the reaction cyclo[CH(SiH)CHCHCHCH]* → cyclo[CH(Si)CHCHCHCH]* + H* on Si-terminated hexagonal MoSi2(10-11) / RPBE//rev-vdW-DF2 / reaction barrier measured from the adsorbed reactant 0.14 eV
the reaction Al(N(CH3)2)* → Al* + N(CH3)2* on Mo(111) / optB88-vdW//rev-vdW-DF2 (remark: the same calculation in rev-vdW-DF2 missed its lab check) / reaction barrier measured from the adsorbed reactant 0.41 eV
reaction Ni(EtCp)* → Ni* + (EtCp)* on Ni/Si-terminated NiSi(111) / optB88-vdW//rev-vdW-DF2 (remark: the same calculation in rev-vdW-DF2 missed its lab check; the saddle has no imaginary mode on a rigid slab; DFT didn't follow the whole path) / reaction barrier measured from the adsorbed reactant 1.01 eV
reaction Ta(N(CH3)2)(NH)* → Ta(HN(CH3)2)N* on N-terminated ε-TaN(10-11) / rev-vdW-DF2 (remark: this method missed its lab check) / reaction barrier measured from the adsorbed reactant 1.65 eV
H–Si bond scission in adsorbed SiH to give adatoms on oxygen-precovered Ru(0001) (11.8 O atoms/nm²), surface cell area 1.02 nm² / rev-vdW-DF2 (remark: this method missed its lab check on clean surfaces' barriers; the barrier may be too high, as the path starts above the reactants' lowest state) / reaction barrier measured from the adsorbed reactant 0.61 eV / ETS − E(separately adsorbed products) 0.22 eV / change in transition-state energy from the clean surface, with both energies relative to the gas 1.50 eV
dissociation of adsorbed SiH into adsorbed H and Si on W(110) / rev-vdW-DF2 (remark: this method missed its lab check; the saddle is mainly another motion than the bond's breaking) / reaction barrier measured from the adsorbed reactant 0.31 eV
*WO2Cl2 → *WOCl2 + *O on t-WSi2(112) (tetragonal phase, Si-terminated) / rev-vdW-DF2 (remark: this method missed its lab check; an earlier saddle may be higher; it probably has a faster way to split) / reaction barrier measured from the adsorbed reactant 1.09 eV / transition-state energy referenced to the vapor-phase reactant -1.85 eV
Al(CH3)Br_ads → Al(CH3)_ads + Br_ads on aluminum-terminated Al3Ti(110) / r2SCAN+rVV10//rev-vdW-DF2 (remark: the same calculation in rev-vdW-DF2 missed its lab check; the top lies below the separated reactants or products) / reaction barrier measured from the adsorbed reactant 0.16 eV